Simulation summary

| Compound | Space group | Functional | Volume per atom [Å³ per atom] |
|---|---|---|---|
| Mn$_{3}$Se$_{2}$S$_{2}$ | P$\bar{1}$ | r2SCAN | 19.7 |
| ZnCu$_{2}$K$_{3}$F$_{9}$ | P$\bar{3}$m1 | r2SCAN | 13.0 |
| C7H6FNO | P21/c | r2SCAN+rVV10 | 9.6 |
| C$_{15}$H$_{13}$BrO$_{3}$S | P2$_{1}$ | r2SCAN+rVV10 | 10.2 |
| OsLi$_{6}$N$_{4}$ | P4$_{2}$/nmc | r2SCAN | 9.8 |
| PdCaSi$_{2}$ | Immm | r2SCAN | 18.3 |
| C$_{10}$H$_{8}$Cl$_{2}$I$_{2}$N$_{2}$Pt | C2/c | r2SCAN+rVV10 | 13.7 |
| IrSr$_{2}$SbN | P4/mmm | r2SCAN+rVV10 | 24.1 |
| AgSrSb$_{2}$ | Pnma | r2SCAN+rVV10 | 27.9 |
| CaNiIO6 | P312 | r2SCAN | 12.4 |
| AlPd$_{2}$MgLa | P4/nmm | r2SCAN | 20.8 |
| In$_{2}$ZnBa$_{3}$ | Cmmm | r2SCAN | 37.1 |
| VS$_{2}$Cl$_{2}$ | C2/m | r2SCAN+rVV10 | 20.6 |
| Sn$_{3}$V$_{4}$Zr$_{2}$C$_{3}$ | C2/c | r2SCAN | 15.0 |
| Au2PuBr6 | C2/c | r2SCAN+rVV10 | 31.5 |
| AuMnLaGe$_{2}$ | I$\bar{4}$m2 | r2SCAN | 20.3 |
| GaZnCl$_{4}$ | P$\bar{1}$ | r2SCAN+rVV10 | 25.7 |
| Mg$_{3}$K$_{4}$H$_{10}$ | I4/mmm | r2SCAN | 13.9 |
| CsYbGeTe3 | Cmcm | r2SCAN+rVV10 | 37.6 |
| InAgY$_{4}$O | Cmcm | r2SCAN | 24.2 |
| NdBiP$_{2}$O$_{8}$ | I$\bar{4}$m2 | r2SCAN | 13.1 |
| GaCuFe$_{2}$ | P4/mmm | r2SCAN | 12.2 |
| AgCuSr$_{2}$N | P4/mmm | r2SCAN | 21.8 |
| CaMnO2 | P21/m | r2SCAN+U | 12.3 |